Formula, Space group, Case, Functional, Sn displacement from the ideal lattice site [Å]
3C-silicon carbide, "F-43m, cubic", "Sn_C defect, charge state +3, 3 unpaired electrons", r2SCAN meta-GGA, 0.00